Calculations on Ge3C in R-3m, no. 166 with PET-OMat-S (machine-learned potential) (remark: without LO-TO splitting) yield a highest Γ-point phonon frequency of 835 cm^-1.

Calculations on CdGaAsSe in R3m, no. 160 with HSE (remark: without LO-TO splitting) yield a highest Γ-point phonon frequency of 247 cm^-1.

Calculations on Pb4ZnS3Se2 in I4mm, no. 107 with GGA-PBEsol (remark: without LO-TO splitting) yield a highest Γ-point phonon frequency of 242 cm^-1.

Calculations on Zr3Pt2 in P-3m1, no. 164 with GGA-PBEsol (remark: without LO-TO splitting) yield a highest Γ-point phonon frequency of 176 cm^-1.

Calculations on ZrIr2Zn in P4/mmm (+0.75% biaxial strain in the (110) plane) with HSE12s (remark: without LO-TO splitting) yield a highest Γ-point phonon frequency of 222 cm^-1.

Calculations on PSCl in P3m1 with r2SCAN+D3(BJ) (remark: without LO-TO splitting) yield a highest Γ-point phonon frequency of 443 cm^-1.

With r2SCAN+D3(BJ)-ATM, we obtain for YSeO3F in P21/m, no. 11 (+1.5% axial strain along [100] at fixed cross-section) (remark: without LO-TO splitting) a highest Γ-point phonon frequency of 867 cm^-1.

With SevenNet-0 (machine-learned potential), we obtain for BaSiF6 in Fm-3m (remark: without LO-TO splitting) a highest Γ-point phonon frequency of 692 cm^-1.

Calculations on CsAgLi2Sn2S4 in Cm, no. 8 with GGA-PBEsol (remark: without LO-TO splitting) yield a highest Γ-point phonon frequency of 485 cm^-1.

Calculations on In2GeS in R-3m, no. 166 with DFT-LDA (remark: without LO-TO splitting) yield a highest Γ-point phonon frequency of 166 cm^-1.

With HSE, we obtain for Rh2AuZn3 in Cmmm, no. 65 (remark: without LO-TO splitting) a highest Γ-point phonon frequency of 221 cm^-1.

With PET-OMat-S (machine-learned potential), we obtain for GaAl3P3Sb in Cm, no. 8 (-3% axial strain along [010] at fixed cross-section) (remark: without LO-TO splitting) a highest Γ-point phonon frequency of 423 cm^-1.